diamond cubic elemental silicon (Fd-3m), Al_Si-Co_i pair, 0 charge state, C_3v configuration by r2SCAN meta-GGA (remark: further local modes may be missing) → ⟨d(Al–Si)⟩ (defect Al, 4 neighbors, 64-site cell) 2.437 Å, net integrated spin magnetization 2 μB